Computed values

hcp Pb [P63/mmc], r2SCAN structure / r²SCAN + Boltzmann transport with a constant mean free path (remark: this method missed its lab check; the bands' parts of the mean Hall coefficient nearly cancel, so unequal scattering could change even its sign) / apparent carrier conc. n_Hall at 295 K (from magnitude of avg. R_H): 23.0 ×10²² cm⁻³ / Hall mobility per nm of mean free path at 295 K: 0.317 cm2/V·s
pair of neutral N and Os atoms in vacuum, state: lowest found, energy reference: free atoms / scalar-relativistic r²SCAN (remark: not checked against measurements; lacks spin-orbit coupling, which matters here) / pair potential V(r) at r = 1.4 Å: -3.662 eV / pair potential V(r) at r = 1.5 Å: -5.386 eV
substitutional fluorine impurity (F_O) in amorphous Ga2O3 / DFT (r2SCAN) (remark: a learned potential made the glass; not checked against measurements) / site-to-site standard deviation of the +1/-1 thermodynamic transition level: 0.20 eV
W monomer on W(100) / RPBE (remark: the same calculation in r2SCAN+rVV10 missed its lab check on metal adatoms; probably depends on the cell's size) / E_ad, free-atom reference (negative for exothermic adsorption): -7.257 eV
amorphous gallium-zinc oxide (1:5 Ga:Zn), 10 non-hydroxyl O atoms (those within 4 Å of the defect) at interstitial H (charge +1; as a hydroxyl; nearest metals Zn at 2.3 Å, Zn at 2.4 Å, Zn at 2.5 Å, Zn at 2.7 Å and Zn at 3.0 Å) / DFT (r2SCAN) (remark: not checked against measurements; a learned potential made the glass; without the cell's charged background, about 0.2 eV higher per unit of positive charge) / average initial-state O 1s core-level binding energy shift relative to the same atoms in the defect-free structure: 0.13 eV
elementary step SiF* + H* → HF* + Si* on Mo5Si3(110) with Si termination / r²SCAN+rVV10//rev-vdW-DF2 (remark: the same calculation in rev-vdW-DF2 missed its lab check) / E_TS − E_IS, with the reactants adsorbed separately as the initial state: 2.73 eV
a free-standing (001) film of 2 cation layers cut from polar orthorhombic (Pca21) HfO2, polar axis c, with 2 H2O taken up on each face and 1 × (H⁺ taken off on the positive face and H⁺ added on the negative face) per 26 Å² cell / PBEsol on r²SCAN+rVV10 geometries (remark: not checked against measurements; sensitive to the arrangement of H) / vacuum level difference between the polar faces (positive minus negative): -0.16 eV
MoOCl4 on the bare iridium (111) surface, adsorbed without dissociation, 0.98/nm² / rev-vdW-DF2 (remark: partly dissociated, with a bond stretched by over 18%; at best metastable, as a reacted form is lower in r2SCAN+rVV10) / shortest bond from adsorbate Mo to surface Ir: 2.51 Å
nitrogen incorporated in place of oxygen in an amorphous Ga-Zn-O network (Ga-to-Zn ratio of 1 to 2), O site with Ga–O = 1.85 Å and Zn–O = 1.97, 2.02, 2.12 Å before defect formation / HSE06 (relaxed in HSE06) (remark: a learned potential made the glass; not checked against measurements, and a related check on crystals missed; one site in one model) / reaction energy for filling the oxygen vacancy with ½N2 (charge state 0 → -1, Fermi level at the CBM, negative if favorable): 0.36 eV / reaction energy for filling the oxygen vacancy with ½N2 (charge state +2 → -1, Fermi level at the CBM, negative if favorable): -0.29 eV
interstitial H near the SiO2/Si0.75Ge0.25(001) interface, with Si0.75Ge0.25 strained to match Si, 5.6 Å deep in the amorphous SiO2 measured from interface #1, number of bonds: 1 to O for charge +1 e, 1 to Si for charge -1 e / TASK (remark: one site in one model; one charge is only metastable; its depth differs with its charge; the same calculation in HSE06 missed its lab check) / E_t − E_v (0/-1), Si0.75Ge0.25: -0.52 eV
rock-salt MgO, Au(Mg), q = -1, without phonon-carrier scattering / PBEsol (partly with r²SCAN force constants) + T-matrix and Boltzmann transport (remark: the same calculation in r2SCAN missed its lab check on dopants that give free carriers; the defect's scattering is probably a little low; may not be converged in the phonon mesh) / k_L (300 K, defect conc. 1e17 cm⁻³): 54.2 W/m·K / phonon heat conductivity for 1 × 10¹⁸ defects per cubic centimetre at 300 K: 53.9 W/m·K / lattice thermal conductivity at 300 K for a defect concentration of 1 × 10¹⁹ cm⁻³: 51.0 W/m·K / lattice thermal conductivity (LTC) with 1 × 10^20 defects/cm^3 at T = 300 K: 36.6 W/m·K / k_L (300 K, defect conc. 1e21 cm⁻³): 13.0 W/m·K
Si(111) with CH3 chemisorbed on all top-layer Si atoms, one per atom / PBEsol ΔSCF on r²SCAN+rVV10 geometries / Si 2p3/2 core-electron binding energy (CEBE) in the slab interior at ~5 Å depth, referred to vacuum and anchored to one measured line: 103.20 eV